| compound | space group | case | method | result | measured |
|---|---|---|---|---|---|
| Li2Ni3C | P4332 | - | DFT-PBE | a-axis lattice constant 6.163 Å | - |
| Ni5S8 | C2/m | - | DFT-PBE | a-axis lattice constant 10.12 Å; unit-cell edge length b 6.780 Å; lattice parameter c 7.669 Å; density ρ 4.521 g/cm^3; mean nearest-neighbour distance 2.266 Å; conventional unit-cell parameter β 129.9 deg | - |
| SnZnO2 | Pm | - | r2SCAN+D3(BJ) | a-axis lattice constant 4.775 Å; unit-cell edge length b 3.356 Å; lattice parameter c 11.00 Å; density ρ 6.113 g/cm^3; mean nearest-neighbour distance 2.055 Å; conventional unit-cell parameter β 92.57 deg | - |
| Ta2WMoSe8 | P3m1 | -1.5% [11-20] uniaxial strain | PBE+D3(BJ) | a-axis lattice constant 3.348 Å; lattice parameter c 25.38 Å; density ρ 8.664 g/cm^3; mean nearest-neighbour distance 2.554 Å; shortest Mo–neighbor distance in the first coordination shell 2.532 Å; longest Mo bond length in the first coordination shell 2.545 Å | - |
| Ga6AsN5 | P31m | +1.2% biaxial strain in the (0001) plane | DFT-PBEsol | a-axis lattice constant 5.811 Å; lattice parameter c 5.362 Å; density ρ 5.965 g/cm^3; mean nearest-neighbour distance 2.000 Å; shortest Ga–neighbor distance in the first coordination shell 1.943 Å; longest Ga bond length in the first coordination shell 2.066 Å | - |
| In8TeS3Se4 | P3m1 | - | r2SCAN+D3(BJ) | a-axis lattice constant 4.005 Å; lattice parameter c 33.58 Å; density ρ 5.191 g/cm^3; mean nearest-neighbour distance 2.625 Å; shortest Se–neighbor distance in the first coordination shell 2.639 Å; longest Se bond length in the first coordination shell 2.642 Å | - |
| GaAl4P5 | R3m | (0001) in-plane biaxial strain of +3% | DFT-PBEsol | a-axis lattice constant 3.980 Å; lattice parameter c 46.59 Å; density ρ 2.591 g/cm^3; mean nearest-neighbour distance 2.370 Å; shortest Al–neighbor distance in the first coordination shell 2.367 Å; longest Al bond length in the first coordination shell 2.413 Å | - |
| Ta2Re2SeTe7 | P3m1 | under an applied pressure of 1.5 GPa | r2SCAN+rVV10 | a-axis lattice constant 3.609 Å; lattice parameter c 26.55 Å; density ρ 9.462 g/cm^3; mean nearest-neighbour distance 2.702 Å; shortest Se–neighbor distance in the first coordination shell 2.535 Å; longest Se bond length in the first coordination shell 2.535 Å | - |
| PbSnZr2O6 | P4/mmm | - | DFT-PBEsol | a-axis lattice constant 4.134 Å; lattice parameter c 8.268 Å; density ρ 7.102 g/cm^3; mean nearest-neighbour distance 2.236 Å | - |
| EuZnSiSe4 | Ama2 | - | DFT (LDA) | a-axis lattice constant 10.43 Å; unit-cell edge length b 6.104 Å; lattice parameter c 10.38 Å; density ρ 5.645 g/cm^3; mean nearest-neighbour distance 2.420 Å; shortest Si–neighbor distance in the first coordination shell 2.290 Å | - |
| MoFe2Al | I4/mmm | (001) in-plane biaxial strain of -3% | DFT-PBE | a-axis lattice constant 4.068 Å; lattice parameter c 5.930 Å; density ρ 7.942 g/cm^3; mean nearest-neighbour distance 2.517 Å; shortest Mo–neighbor distance in the first coordination shell 2.517 Å; longest Mo bond length in the first coordination shell 2.517 Å | - |
| α-Ga2O3 | R-3c | (0001) in-plane biaxial strain of +0.5% | DFT-PBE | a-axis lattice constant 5.091 Å; lattice parameter c 13.60 Å; density ρ 6.120 g/cm^3; mean nearest-neighbour distance 1.960 Å; shortest O–neighbor distance in the first coordination shell 1.960 Å; longest O bond length in the first coordination shell 2.113 Å | unstrained Ga2O3 (corundum, R-3c): density 6.44 g/cm³ (calculated from unit cell); unstrained Ga2O3 (α (corundum type), R-3c): a = 4.979, c = 13.429 Å (297 K, X-ray diffraction) |